DFT results

optPBE-vdW gives As substituting for N in La3AlN (space group R-3m) (1 in 7) (remark: doubtful: it includes the strain energy of another functional's geometry) a ΔE_sub of 2.50 eV. r2SCAN predicts that the (110) surface of SrReF6 (space group Fm-3m) (9.2 Å film) has a calculated E_gap of 0.47 eV. HSE06 gives Cs₂UO₄ (space group No. 139) a calculated lowest direct bandgap of 3.885 eV. r2SCAN predicts that bismuth incorporated on the tin sublattice (Bi_Sn) (next to 2 Ge and 2 Sn) in Sn₂Ge₃ (space group No. 5) (site fraction 1/12) has a ΔE_sub of 0.83 eV. PBEsol gives NbVAl₆ (space group No. 123) a mean density of states in a window of roughly ±0.4 eV centred on EF of 0.236 states/eV per atom. r2SCAN predicts that Mg₄PdAl (space group No. 97) has a mean density of states in a window of roughly ±0.2 eV centred on EF of 0.301 states/eV per atom. HSE12s predicts that CrAl (space group No. 129) has a mean density of states in a window of roughly ±0.4 eV centred on EF of 0.343 states/eV per atom. HSE12s predicts that a neutral B interstitial in SrAu4Sb (space group F-43m) (24-atom cell) has a mean density of states in a window of roughly ±0.4 eV centred on EF of 0.247 states/eV per atom. WC predicts that NiAs-type ScTe has a mean density of states in a window of roughly ±0.4 eV centred on EF of 0.809 states/eV per atom. HSE06 gives a neutral barium vacancy defect (Vac_Ba) in Ba₄BiP (space group No. 123) (24-site supercell) a mean density of states in a window of roughly ±0.4 eV centred on EF of 0.485 states/eV per atom. LDA gives HfTaAl₄ (space group No. 216) a mean density of states in a window of roughly ±0.4 eV centred on EF of 0.459 states/eV per atom. BEEF-vdW predicts that Ga₂Al₉InP₆Sb₆ (space group No. 1) (mid pair) (remark: doubtful: it includes the strain energy of another functional's geometry) has a defect–defect interaction energy (negative if attractive) of 0.104 eV. r2SCAN gives neutral antisite titanium on the zinc sublattice (Ti_Zn) in ZnTiN₂ (space group No. 122) (40-site supercell, all Δμ = 0 relative to the elemental phases) a formation enthalpy of -1.39 eV. vdW-DF-cx gives Ta₂CSeS (space group No. 10) (remark: doubtful: it includes the strain energy of another functional's geometry) an energy of mixing ΔE_mix (reference states: Ta₂CS₂ and Ta₂CSe₂, both in space group R3̄m) of 0.167 meV/atom. HSE06 gives B substituting for N (next to 1 Mo and 5 W) in ZrW2MoN2 (space group P4mm) (12.5% B) a mean density of states in a window of roughly ±0.4 eV centred on EF of 0.457 states/eV per atom. PBEsol predicts that Cu₇Ge (space group No. 71) has a mean density of states in a window of roughly ±0.4 eV centred on EF of 0.296 states/eV per atom. PET-MAD-S 1.6 (machine-learned potential) predicts that Sr₃Ca₄Zn (space group No. 123) has a lowest optical phonon frequency at Γ (imaginary shown as negative) of 34.90 cm⁻¹. r2SCAN+SOC predicts that IrCuZn₆ (space group No. 25) has a mean density of states in a window of roughly ±0.4 eV centred on EF of 0.286 states/eV per atom. PBEsol+U predicts that Ba₂UNiO₆ (space group No. 225) has a magnetization M of 0.20 μ_B/atom. r2SCAN gives Cr substituting for Ge (6-fold site) in titanite-type CaGe2O5 (space group C2/c) (1 in 8) a calculated E_LUMO − E_HOMO of 0.944 eV. r2SCAN gives Sn₃Ge₃Si (space group No. 8) a mean density of states in a window of roughly ±0.4 eV centred on EF of 0.046 states/eV per atom. TM gives zirconium incorporated on the tantalum sublattice (Zr_Ta) in TaNb₅As₂P₄ (space group No. 1) (site fraction 1/4) (remark: doubtful: it includes the strain energy of another functional's geometry) a ΔE_sub of -0.48 eV. r2SCAN gives the (100) surface of KCO2H (space group Cmcm) (11.7 Å film) a valence band maximum below the vacuum level of 7.12 eV. PBEsol gives Sc₅AsSe₄ (space group No. 71) an E_form of -1.65 eV per atom.